a mean-field microkinetic model on r²SCAN+rVV10//rev-vdW-DF2 (worse than guessing on published processes) gives thermal ALD of W on W(110) from WH2Cp2, then O3, then H2 (doses: 10 Pa for 2 s then 100 Pa for 10 s then 100 Pa for 10 s, with 5 s purges) (remark: this model missed its lab check; the precursor already loosens a ligand as it lands; the model has no sink for the precursor's carbon, so any that stays limits growth; no sign that the precursor is stable; saturation is unsure, as dense layers rebuild the surface) a high-temperature end of the ALD window for a scan from 50 to 400 °C of 400 °C.
PBEsol at r²SCAN's lattice predicts that Hf on Y's site next to interstitial H in cubic Y2O3 (space group Ia-3) (charge 0, C1 symmetry, local vibrational mode: the highest of 3) has a harmonic wavenumber ν̃ of 1112 cm⁻¹.
ωB97X-D3(BJ) predicts that gaseous ScCl3(NMe3)⁻ (doublet, anion of: trichloro(trimethylamine)scandium) has a maximum Hirshfeld spin population on a single Cl atom of 0.03 and a ligand spin population (Hirshfeld), NMe3 of 0.07.
HISS gives the V_SiH_2 complex near the SiO2/Si0.75Ge0.25(001) interface with the Si0.75Ge0.25 strained to Si (0.9 Å into the Si0.75Ge0.25 from interface 1) (remark: one site in one model; the defect moves or rebonds away from this site; includes a wider rearrangement of the stack; not checked against measurements) an energy of reaction for passivation, with the atomic chemical potential fixed by H2 molecules and EF at the centre of the Si0.75Ge0.25 band gap (negative if energy is released) of -1.60 eV.
HSE06 on r²SCAN geometries gives an O atom (bonded to 1 In and 3 Zn; to 1 In and 4 Zn without the defect; 2.57 Å from the defect) at an O vacancy (charge +2; the missing O was bonded to 1 In and 4 Zn; nearest metals Zn at 2.0 Å, Zn at 2.1 Å, Zn at 2.3 Å, In at 2.4 Å and Zn at 3.0 Å) in non-crystalline In-Zn oxide of metal composition In:Zn = 1:3 (remark: such values missed their lab check; a learned potential made the glass; includes a lasting rearrangement of the glass) a nuclear quadrupole coupling constant C_Q of ¹⁷O of -2.92 MHz.
HSE06 on r²SCAN geometries gives an O atom (bonded to 1 Ga and 3 Zn; 3.74 Å from the defect) at interstitial H (charge -1; as a hydroxyl; nearest metals Zn at 2.4 Å, Zn at 2.4 Å, Zn at 2.5 Å, Zn at 2.8 Å and In at 2.9 Å) in In-Ga-Zn oxide (amorphous, 1:1:2 metal atomic ratio) (remark: such values missed their lab check; a learned potential made the glass; it may ionize in a larger cell; metals trap two of the electrons, and in HSE06 such forms are almost never as stable as charge +1; includes a lasting rearrangement of the glass) a nuclear quadrupole coupling constant C_Q of ¹⁷O of -2.08 MHz.
r²SCAN predicts that a phosphorus interstitial defect in RhSi (rhodium silicide) (space group Pnma) (most stable site, P takes a site of Si and pushes that atom out, P next to 6 Rh and 2 Si, host Si displaced off the lattice sites) has a smallest ħω of the three localized P modes in a rigid host lattice of 32 meV, a P LVM energy (middle of 3 modes, fixed host) of 40 meV and a highest vibrational mode energy ħω of P (host atoms fixed) of 45 meV.
RPBE//rev-vdW-DF2 gives the reaction CO* → C* + O* on Si-terminated Mo3Si(110) precovered with 3.0 CO per nm² (1.35 nm² cell) an ETS − EIS, with the adsorbed reactant as initial state of 2.04 eV, a transition-state energy relative to the separately adsorbed products of 1.25 eV and a ΔETS relative to the clean surface (gas-phase reference for both) of -0.20 eV.
r²SCAN on r²SCAN+rVV10 geometries gives a Pca2_1 ZrO2 (101) slab in vacuum (5 cation layers) (polar axis c, bare) (remark: not checked against measurements; it may have no barrier to the lower form; only metastable) a vacuum level of the positively polarized surface relative to the negatively polarized surface of -1.39 eV.
rev-vdW-DF2 predicts that the band of the C-H stretch of CH3 bonded to N (the lower in wavenumber of 2 such; 2 modes per cell) at the reacting site after the step SiMe3(NMe2) → SiMe3* + NMe2* on bare Rh(111) (1.0 nm² cell) (remark: such values missed their lab check in r2SCAN+rVV10; the product may have lower forms) has a harmonic vibrational frequency (intensity-weighted average) of 2768 cm⁻¹.
r²SCAN on HSE06 geometries gives As on N's site next to As on N's site in wurtzite GaN (space group P63mc) (charge +1, spin 1/2, about Cs symmetry, nucleus: Ga with 4 N at 1.93 to 1.95 Å, 5.05 Å from the atom with the most spin, mean of 2 alike) (remark: the isotropic part lacks core polarization; in a test radical the isotropic part was over 25% off the all-electron value) an isotropic hyperfine parameter a(⁶⁹Ga) of 15.4 MHz and a b(⁶⁹Ga) (axial hf term, A∥ = a + 2b) of 3.17 MHz.
HSE06 predicts that W on Hf's site next to Zr on Hf's site in monoclinic HfO2 (space group P21/c) (charge 0, spin 1, about C1 symmetry, nucleus: W with 7 O at 2.02 to 2.20 Å, part of the defect and with the most spin) (remark: transition-metal guests' couplings missed their lab check; much of the isotropic part may be the PAW potential's error; the PAW potential made test molecules' isotropic parts too large; the orbital term is left out, and may be large; the isotropic part lacks core polarization; in a test radical the isotropic part was over 25% off the all-electron value) has a tungsten-183 isotropic HFCC of -179 MHz.
r²SCAN on HSE06 geometries predicts that the complex formed by a tungsten dopant on a hafnium site and an aluminum dopant on a zirconium site in ordered Hf0.5Zr0.5O2 (space group Pc) (polar orthorhombic phase, Hf and Zr in alternate (001) planes, charge -1, spin 1, about C1 symmetry, nucleus: O with 1 W at 2.05 Å, 1 Al at 2.08 Å, 1 Zr at 2.11 Å and 1 Hf at 2.24 Å, 2.05 Å from the atom with the most spin) (remark: in a test radical the isotropic part was over 25% off the all-electron value) has a ¹⁷O isotropic hyperfine coupling constant of -2.15 MHz and an anisotropic part b of the ¹⁷O hyperfine interaction (A∥ = a_iso + 2b) of 2.28 MHz.
HSE06 (partly with r²SCAN force constants) + T-matrix and Boltzmann transport predicts that a palladium dopant on an aluminum site in AlN (aluminum nitride) (charge -3, no free-carrier scattering, 1e20 defects/cm³, averaged over directions) (remark: the same calculation in r2SCAN missed its lab check on dopants that give free carriers; the defect's scattering is probably a little low; from a small supercell, whose images affect the defect strongly; rough, as an atom is too loosely held to be harmonic) has a lattice thermal conductivity (LTC) at T = 200 K of 120 W/(m·K), a lattice thermal conductivity (LTC) at T = 400 K of 84.4 W/(m·K) and a lattice thermal conductivity (LTC) at T = 600 K of 65.3 W/(m·K).
PBEsol ΔSCF on r²SCAN+rVV10 geometries gives an O atom (in OH; bonded to H, and to 3 Ta of the surface; one of 2 alike) of reacted H2O2 (split into 2 × OH (on Ta)) on bare Ta(110) slab (coverage 0.81 per nm²) (remark: other products may be lower) an O 1s binding energy (referenced to the Fermi level, calibrated to one measured line) of 532.90 eV.
rev-vdW-DF2 gives the reaction Al(N(CH3)2)3I* → Al(N(CH3)2)3* + I* on Al/Cu-terminated θ-CuAl2(101) (remark: this method missed its lab check) an ETS − EIS, with the adsorbed reactant as initial state of 0.56 eV.
PBE0-D3(BJ) on r²SCAN+rVV10 geometries predicts that the reaction Al-O + H2 → Al-H + H-O of one molecule with one Al-O bond in HfAl2O5 glass (mean over 3 typical bonds) (remark: the same calculation in r2SCAN+rVV10 missed its lab check on reaction energies; a learned potential made the glass; the search is unsure in glasses with a metal; many such bonds gave no path; at some sites the attacked bond doesn't fully break) has an energy of reaction from the separated gas molecule and glass, negative when energetically favored of 1.66 eV.
a mean-field microkinetic model on optB88-vdW//rev-vdW-DF2 (worse than guessing on published processes) gives plasma-free ALD of Mo metal on Mo(111) by successive pulses of MoO2I2, O2 and H2 (doses: 10 Pa for 2 s then 100 Pa for 10 s then 100 Pa for 10 s, with 5 s purges) (remark: this model missed its lab check; a real surface may go on oxidising; saturation is unsure, as dense layers rebuild the surface; no growth of Mo, with solid MoO2 favoured; that may be false, as this functional puts deposition too far uphill) a net GPC (Mo, 100 °C) of 0.00 atoms/nm² and a net GPC (Mo, 200 °C) of 0.00 atoms/nm².
HSE06-D3(BJ)//r²SCAN+rVV10 with a ωB97M-V cluster correction predicts that the etch step (*Si)SiF3 + F(g) → *Si• + SiF4(g) (F• breaking the last Si-Si back bond; once the site has reacted with 2 F2) on F-terminated Si0.5Ge0.5(100)-(2×1) surface with one F per dimer atom (at a site where one Si atom starts bonded to F at 1.56, F at 1.58, F at 1.59, Si at 2.34 Å, 1.22 nm² cell) (remark: not checked against measurements; its electronic state is in doubt; one random arrangement of the alloy) has a reaction energy with products still adsorbed, relative to the separated reactants of -4.65 eV.
r²SCAN+rVV10 predicts that a free-standing rutile (P42/mnm) TiO2(110) slab with 4 cation layers (2×1 cell, with 1 × (O replaced by 2 Cl) on each face per 38 Å² cell) (remark: not checked against measurements) has an average nearest-neighbour bond length in cation plane 1 counted inwards from the surface (mean of upper and lower faces) of 1.981 Å and an average nearest-neighbour bond length in cation plane 2 counted inwards from the surface (mean of upper and lower faces) of 1.948 Å.
optB88-vdW//rev-vdW-DF2 predicts that the surface reaction O3_ads → O2_ads + O_ads on single-crystal Ir(100) (remark: the same calculation in rev-vdW-DF2 missed its lab check; it probably has a faster way to split; no saddle, as the path falls straight to the products; a reactant or product has no intact minimum) has an energy of the highest point on the proposed path relative to the gas-phase reactant of -3.10 eV.
r²SCAN predicts that Cl interstitial in an amorphous Ga-Zn mixed oxide (Ga:Zn = 1:1 by moles of metal) (at a site where it rests at charge -1 as a chloride ion, with Cl bonded to Zn at 2.34 Å, Zn at 2.34 Å, Fermi level at the conduction band minimum, against ½Cl2) (remark: a learned potential made the glass; not checked against measurements; one site in one model) has an E^f (q = -1) of -1.19 eV.
rev-vdW-DF2 predicts that the reaction Ru(EtCp)(dmpd)* → Ru(CH3C(CH2)CHC(CH2)CH2)(EtCp)* + H* on Ru(10-15) precovered with 5.9 NH per nm² (1.69 nm² cell, dmpd: 2,4-dimethylpentadienyl) (remark: the barrier may be far too high, as the path may not begin at the reactant's lowest pose; the layer rearranges into a higher form than its reference, and a lower one may exist; the search may have missed a lower arrangement of the layer) has a C-H separation at the saddle point for the dissociating bond of 1.54 Å, a magnitude of the imaginary frequency at the transition state in the rigid-slab approximation of 862 cm⁻¹, a q_ads(TS), net Bader charge of -0.48 e and a change in forward activation energy on including zero-point energy of -0.20 eV.
r²SCAN+rVV10 with HSE06 band edges predicts that a hafnium dopant on an aluminum site in ordered AlSb0.75As0.25 (space group P-43m) (an ordered alloy, in the growth that favours it most, with chemical potentials relative to the elements of -1.61 eV for Hf and -0.48 eV for Al) (remark: not checked against measurements) has an energy of formation for net charge +1 with the electron chemical potential at the VBM of 1.50 eV, an energy of formation for net charge -1 with the electron chemical potential at the VBM of 4.42 eV, an energy of formation for net charge -2 with the electron chemical potential at the VBM of 6.47 eV and a formation energy for EF in the middle of the band gap of 2.21 eV.
r²SCAN predicts that interstitial Li in amorphous Ta50C25N25 (relaxed from the largest voids, mean over sites) (remark: a learned potential made the glass) has a QB(Li) at the TS of the lowest-Ea hop of 0.84 e, a Bader volume of Li at the saddle point of the lowest-barrier hop of 2.8 Å^3, a Li magnetic moment at the saddle point of the easiest hop of 0 μ_B and a closest-atom distance from Li at the transition state of the lowest-barrier diffusion hop of 1.90 Å.
LAK on r²SCAN geometries predicts that an In atom (bonded to 6 O; 3.87 Å from the defect) at an O vacancy (charge +2; the missing O was bonded to 3 In; nearest metals In at 1.9 Å, In at 2.0 Å, In at 2.2 Å, In at 3.7 Å and In at 3.9 Å) in non-crystalline In-Zn oxide of metal composition In:Zn = 5:1 (remark: such values missed their lab check, which had only other elements; a learned potential made the glass) has a ¹¹⁵In nuclear quadrupole coupling constant (C_Q) of -256 MHz.
r²SCAN predicts that an O vacancy with added 2 H near the interface of SiO2 on Si(001) (model 3) (0.4 Å into the amorphous SiO2 from interface 1) (remark: one site in one model; not checked against measurements) has a binding energy (positive if bound) relative to 2 separate atoms of interstitial H 5.4 Å into the amorphous SiO2 (Fermi level at the VBM of Si) of 2.21 eV, a binding energy (positive if bound) relative to 2 separate atoms of interstitial H 5.4 Å into the amorphous SiO2 (Fermi level at mid-gap of Si) of 2.97 eV and a binding energy (positive if bound) relative to 2 separate atoms of interstitial H 5.4 Å into the amorphous SiO2 (Fermi level at the CBM of Si) of 3.73 eV.
r²SCAN gives an O atom (bonded to 3 Ga; 3.63 Å from the defect) at an O vacancy (charge +2; the missing O was bonded to 3 Ga; nearest metals Ga at 2.1 Å, Ga at 2.1 Å, Ga at 2.2 Å, Ga at 3.1 Å and Ga at 3.1 Å) in amorphous Ga2O3 (remark: not checked against measurements; a learned potential made the glass; without the cell's charged background, about 0.2 eV higher per unit of positive charge; with the core hole its sign may differ) an O 1s XPS binding energy shift (initial-state approximation) referenced to the mean of all O sites in the defect-free film of 0.30 eV and an O 1s BE shift (initial state only, same atom, defective minus pristine) of 0.21 eV.
DLPNO-CCSD(T)/CBS//B3LYP-D4 plus ωB97M-V/SMD solvation predicts that the aqueous cleavage of the In-P bond of In(OH)2(H2O)-PH2 (a cluster model of InP) by HF (1 further explicit water, etchant at 1 mol/L, an alternative to the lowest path found, a path on which the metal first binds the new group) (remark: this method missed its lab check; the metal has fewer neighbors than in many solids, so may react far more easily than its film; the metal may hold too few waters; ωB97M-V's barriers on metals are below measured ones) has a ΔG‡(25 °C, largest rise from reactants or any earlier minimum) of 97.6 kJ/mol.
DD-PBE0 on HSE06 geometries gives the complex formed by a fluorine dopant on an oxygen site and a fluorine dopant on an oxygen site in alpha-alumina (space group R-3c) (charge +1, spin 1/2, about C2 symmetry, nucleus: O with 4 Al at 1.85 to 2.00 Å, 3.64 Å from the atom with the most spin) (remark: this charge is never the stable one) a ¹⁷O isotropic hyperfine coupling constant of -12.5 MHz, an anisotropic part b of the ¹⁷O hyperfine interaction (A∥ = a_iso + 2b) of -1.28 MHz, a ¹⁷O quadrupole coupling constant of 2.63 MHz and a Voronoi spin population of the atom of 0.013 electrons.
PBEsol on HSE06 geometries predicts that the complex formed by a hydrogen interstitial defect and a zinc dopant on a gallium site in GaP (gallium phosphide) (charge -1, spin 1/2, about Cs symmetry, nucleus: H with 1 P at 1.51 Å, part of the defect, 4.08 Å from the atom with the most spin) (remark: this charge is never the stable one) has a ¹H isotropic hyperfine coupling constant of 324 MHz, a ¹H anisotropic hyperfine constant b (A∥ = a + 2b) of 1.27 MHz and a Voronoi spin population of the atom of 0.179 electrons.
HISS predicts that O interstitial near the interface of SiO2 on the (0001) and (000-1) faces of 4H-SiC, model 3 (1.0 Å into the amorphous SiO2 from interface 1, the Si face, (0001), of 4H-SiC against SiO2, bonded to 2 Si at charge 0, bonded to 2 Si at charge -2) (remark: one site in one model; one charge is only metastable; its rebonding leaves an atom further out short of a bond; the defect moves or rebonds away from this site; the same calculation in HSE06 missed its lab check) has an ε(0/-1) − E_VBM, 4H-SiC of 4.60 eV.